DFT results

Formula  Space group  System  Functional  Remark  Result
rhombohedral Mg6S5Te  R3, rhombohedral  -  PET-OMat-S (machine-learned potential)  without LO-TO splitting  highest zone-center phonon frequency 339 cm⁻¹
monoclinic O3SbSr  C2/m, monoclinic  -  SevenNet-l3i5 (machine-learned potential)  -  bulk modulus 121 GPa
trigonal In2Mg2S3Te2  P-3m1, trigonal  -  SOGGA11-X  -  calculated band gap 3.52 eV
rhombohedral CdPb4S2Se3  R3m, rhombohedral  at 8 GPa  hybrid DFT (HSE06)  doubtful  calculated band gap 0.50 eV
orthorhombic Al3As4Ga4P3  Imm2, orthorhombic  -  SevenNet-0 (machine-learned potential)  without LO-TO splitting  highest zone-center phonon frequency 384 cm⁻¹
tetragonal CoCu2Ni2  I4mm, tetragonal  -  PET-OMat-S (machine-learned potential)  without LO-TO splitting  highest zone-center phonon frequency 278 cm⁻¹
La4InGa3O12  P-1  -  r2SCAN+rVV10  -  calculated smallest direct gap 4.246 eV
hexagonal Cu2Ni5Ru  P-6m2, hexagonal  at 2.5 GPa  DFT (r2SCAN)  -  density of states within about 0.2 eV of the Fermi level 1.192 states/eV per atom; spin polarisation near the Fermi level -63.64 %; largest spin moment on one atom 0.779 μB
cubic selenium hexafluoride (SeF6)  Im-3m, cubic  at 6 GPa  PET-OMat-S+D3(BJ) (machine-learned potential)  -  volume 13.0 Å³ per atom
monoclinic lanthanum disilicate (La2Si2O7)  C2/m, monoclinic  -  hybrid DFT (HSE06)  doubtful  hole mass (harmonic mean over directions) 2.172 m_e
monoclinic P3Ta2  C2/m, monoclinic  on the lattice of W2P3  DFT (PBEsol)  -  calculated band gap 0.00 eV
orthorhombic GaSe4V  Pnc2, orthorhombic  -  DFT (PBEsol)  -  lattice constant a 6.408 Å; lattice constant b 5.278 Å; lattice constant c 7.175 Å; density 5.975 g/cm³; mean distance to the nearest neighbour 2.444 Å